Calculated properties

When Hf3 O8 Ti1 (space group C2/m, No. 12) (biaxial ε∥ = -0.8%, (001) plane) is calculated with r²SCAN, the energy relative to the unstrained cell is 1.555 meV/atom and the mean in-plane stress, positive in tension is -2.592 GPa.

When Au1 La1 Se2 (space group C2/m, No. 12) (-3% biaxial strain in (001), no Poisson relaxation) is calculated with rMS-RPBEl, the energy relative to the unstrained cell is 16.89 meV/atom and the mean in-plane stress, positive in tension is -2.875 GPa.

We ran PBEsol+D3(BJ) on Hg1 Mg3 Se4 (space group P-43m, No. 215) (biaxial ε∥ = +2.4%, (111) plane) and found that its energy relative to the unstrained cell is 7.345 meV/atom and its mean in-plane stress, positive in tension is 1.816 GPa.

We ran BEEF-vdW on Ge1 Se4 Sn1 (space group C2/m, No. 12) (biaxial ε∥ = +0.75%, (100) plane) and found that its energy relative to the unstrained cell is 1.032 meV/atom and its mean in-plane stress, positive in tension is 0.809 GPa.

When Bi1 Br1 Ca1 S2 (space group C2/m, No. 12) (biaxial ε∥ = +3%, (010) plane) is calculated with GGA-PBEsol, the energy relative to the unstrained cell is 8.569 meV/atom and the mean in-plane stress, positive in tension is 1.606 GPa.

We ran r²SCAN on orthorhombic iron disulphide (biaxial ε∥ = -0.75%, (001) plane) and found that its energy relative to the unstrained cell is 1.912 meV/atom and its mean in-plane stress, positive in tension is -2.886 GPa.

When L21 TaNi2Al (biaxial ε∥ = -0.5%, (001) plane) is calculated with PET-MAD-S 1.6 (machine-learned potential), the energy relative to the unstrained cell is 0.336 meV/atom and the mean in-plane stress, positive in tension is -0.794 GPa.

We ran r²SCAN on scheelite-type lutetium orthovanadate (biaxial ε∥ = -1%, (110) plane) and found that its energy relative to the unstrained cell is 1.721 meV/atom and its mean in-plane stress, positive in tension is -2.417 GPa.

When CaO (calcia) (biaxial ε∥ = -1%, (110) plane) is calculated with GGA-PBEsol, the energy relative to the unstrained cell is 2.375 meV/atom and the mean in-plane stress, positive in tension is -2.557 GPa.

When Ba2 Bi1 O6 Sc1 (space group R-3, No. 148) (biaxial ε∥ = -2%, (0001) plane) is calculated with SevenNet-0 (machine-learned potential), the energy relative to the unstrained cell is 8.881 meV/atom and the mean in-plane stress, positive in tension is -4.773 GPa.

We ran r²SCAN on Ge1 Pb5 Sn2 (space group Pm, No. 6) (biaxial ε∥ = +3%, (001) plane) (remark: doubtful) and found that its energy relative to the unstrained cell is 13.63 meV/atom.

We ran GGA-PBEsol on Ni1 O6 Sr1 Te1 (space group P312, No. 149) (biaxial ε∥ = +3.6%, (0001) plane) and found that its energy relative to the unstrained cell is 26.62 meV/atom and its mean in-plane stress, positive in tension is 8.748 GPa.

We ran SevenNet-0 (machine-learned potential) on MgBe2ZnS4 (space group P-42m) (+2% biaxial strain in the (001) plane) and found that its energy relative to the unstrained cell is 4.619 meV/atom and its mean in-plane stress, positive in tension is 2.044 GPa.

When Al1 Hg2 Li1 Se4 (space group I-4, No. 82) (biaxial ε∥ = +1%, (110) plane) is calculated with GGA-PBEsol, the energy relative to the unstrained cell is 1.227 meV/atom and the mean in-plane stress, positive in tension is 0.768 GPa.

We ran PET-OMat-S (machine-learned potential) on ZrTiZn4 (space group F-43m) (+1.5% biaxial strain in the (001) plane) and found that its energy relative to the unstrained cell is 4.185 meV/atom and its mean in-plane stress, positive in tension is 2.705 GPa.

When beta-barium hexafluorozirconate (biaxial ε∥ = +1.5%, (001) plane) is calculated with r²SCAN, the energy relative to the unstrained cell is 2.737 meV/atom and the mean in-plane stress, positive in tension is 1.951 GPa.

We ran SevenNet-0+D3(BJ) (machine-learned potential) on Al2 As1 P1 (space group P3m1, No. 156) ([0001] axis strained uniaxially by +1.5%) and found that its energy relative to the unstrained cell is 1.679 meV/atom and its uniaxial stress, positive in tension is 1.709 GPa.

We ran HISS+SOC on AgIn3Sb2Te2 (space group P-4m2) (+3% biaxial strain in the (001) plane) and found that its energy relative to the unstrained cell is 10.74 meV/atom and its mean in-plane stress, positive in tension is 1.671 GPa.

We ran MACE-MPA-0 (machine-learned potential) on Pt2 Ta1 (space group Cmcm, No. 63) ([100] axis strained uniaxially by -0.75%) and found that its energy relative to the unstrained cell is 5.859 meV/atom and its uniaxial stress, positive in tension is -3.515 GPa.

We ran MACE-MPA-0 (machine-learned potential) on F6 Mo1 V1 (space group R-3, No. 148) ([11-20] axis strained uniaxially by +0.75%) and found that its energy relative to the unstrained cell is 0.109 meV/atom and its uniaxial stress, positive in tension is 0.330 GPa.

We ran GGA-PBEsol on Mg2C (space group Fm-3m) (+1.5% biaxial strain in the (001) plane) and found that its energy relative to the unstrained cell is 4.453 meV/atom and its mean in-plane stress, positive in tension is 4.012 GPa.

We ran PET-OMat-S (machine-learned potential) on In3Al2P5 (space group I-4m2) (-2% biaxial strain in the (001) plane) and found that its energy relative to the unstrained cell is 6.225 meV/atom and its mean in-plane stress, positive in tension is -2.105 GPa.

When Mg2 O3 Zn1 (space group Cc, No. 9) (biaxial ε∥ = -2.4%, (001) plane) is calculated with r²SCAN, the energy relative to the unstrained cell is 11.63 meV/atom and the mean in-plane stress, positive in tension is -6.726 GPa.

We ran PET-OMat-S (machine-learned potential) on scheelite-type barium tungstate (space group I4_1/a, No. 88) ([110], [001] shear strain component = +1.2%) and found that its energy relative to the unstrained cell is 0.198 meV/atom and its shear stress is 0.289 GPa.

We ran DFT-LDA on dolomite (CaMgC2O6) (+1.5% [0001] uniaxial strain, lateral dimensions fixed) and found that its energy relative to the unstrained cell is 0.850 meV/atom and its uniaxial stress, positive in tension is 1.749 GPa.

When Mg2 Se1 Te1 (space group R3m, No. 160) (biaxial ε∥ = -2.4%, (0001) plane) is calculated with GGA-PBEsol, the energy relative to the unstrained cell is 7.797 meV/atom and the mean in-plane stress, positive in tension is -1.781 GPa.

We ran r2SCAN+D3(BJ)-ATM on Au1 La2 Li1 O2 Se2 (space group P-4m2, No. 115) (biaxial ε∥ = +0.8%, (001) plane) and found that its energy relative to the unstrained cell is 1.044 meV/atom and its mean in-plane stress, positive in tension is 1.077 GPa.

When Ag1 Cs3 Te1 (space group P6_3/m, No. 176) ([0001] axis strained uniaxially by -0.5%) is calculated with SevenNet-0 (machine-learned potential), the energy relative to the unstrained cell is 0.101 meV/atom and the uniaxial stress, positive in tension is -0.125 GPa.

When antifluorite dicalcium germanide (+1.5% biaxial strain in (001), no Poisson relaxation) is calculated with PET-OMat-S (machine-learned potential), the energy relative to the unstrained cell is 3.643 meV/atom and the mean in-plane stress, positive in tension is 1.219 GPa.

We ran PBEsol+D3(BJ) on In2S3 (indium sulphide) (space group Imm2, No. 44) ([100] axis strained uniaxially by +2%) and found that its energy relative to the unstrained cell is 1.583 meV/atom and its uniaxial stress, positive in tension is 1.151 GPa.

We ran r²SCAN on NaIn2I3 (space group Immm) (-3% biaxial strain in the (010) plane) and found that its energy relative to the unstrained cell is 10.52 meV/atom and its mean in-plane stress, positive in tension is -1.545 GPa.

We ran MACE-MPA-0 (machine-learned potential) on Ga1 In1 O7 Zn4 (space group P6_3/mmc, No. 194) (biaxial ε∥ = -2.4%, (0001) plane) and found that its energy relative to the unstrained cell is 11.26 meV/atom and its mean in-plane stress, positive in tension is -6.374 GPa.